Calculated properties

When C2Ti3V (No. 166) is calculated with DFT-HSE06, the volume is 12.4 Å³/atom.
When Br6CuHfLi (No. 146) is calculated with optB88-vdW, the volume is 27.1 Å³/atom.
We ran PET-OMAD-S (machine-learned potential) on Al3Ga2P5 (No. 5) and found that its volume is 20.3 Å³/atom.
When Cu7Ga (No. 225) is calculated with PET-OMat-S (machine-learned potential), the bulk modulus is 134 GPa.
We ran PET-OMat-S (machine-learned potential) on Ga3HfTi2 (No. 164) and found that its elastic constant C11 is 126.1 GPa, its elastic constant C12 is 112.4 GPa, its elastic constant C13 is 57.25 GPa, its elastic constant C33 is 207.6 GPa and its elastic constant C44 is 12.99 GPa.
When O4SiSn (No. 65) (+4.5% shear strain between [001] and [010]) is calculated with DFT-r2SCAN, the mean distance to the nearest neighbour is 1.821 Å, the shortest distance from Si to its first shell of neighbours is 1.753 Å and the longest distance from Si to its first shell of neighbours is 1.904 Å.
When Al3Ga2N5 (No. 139) (at 8 GPa) is calculated with DFT-PBEsol, the volume is 8.5 Å³/atom.
We ran optB88-vdW on C2HfNbTa (No. 5) and found that its volume is 13.9 Å³/atom.
We ran DFT-r2SCAN on Cu4LiTi (No. 216) (on the lattice of LiZrCu4) and found that its lowest optical phonon at the zone centre (negative if imaginary) is 90.86 cm⁻¹.
When K2Na2OSe (No. 99) is calculated with AFQMC, the cohesive energy is 2.744 eV/atom.
When BaPb3S4 (No. 65) (+0.8% uniaxial strain along [010]) is calculated with PET-MAD-S 1.6 (machine-learned potential), the volume is 28.5 Å³/atom.
When C2Sc3 (No. 166) is calculated with PET-OMat-S (machine-learned potential), the lowest optical phonon at the zone centre (negative if imaginary) is 109.2 cm⁻¹.
When AlGeNi5 (No. 123) is calculated with DFT-PBEsol, the volume is 11.9 Å³/atom.
When FeMnSe2 (No. 115) is calculated with DFT (LDA), the net moment is 0.83 μB/atom.
When InN6Y5 (No. 10) (+0.8% biaxial strain in the (010) plane) is calculated with evGW0@r²SCAN, the theoretical smallest direct gap is 1.257 eV.
We ran MACE-MPA-0+D3(BJ) (machine-learned potential) on GeO6Se2 (No. 14) (-0.5% biaxial strain in the (100) plane) (remark: doubtful: it relaxed to a cell whose proportions differ from the given one's by over 8%) and found that its energy relative to the unstrained cell is 0.172 meV/atom and its mean in-plane stress, positive in tension is -0.393 GPa.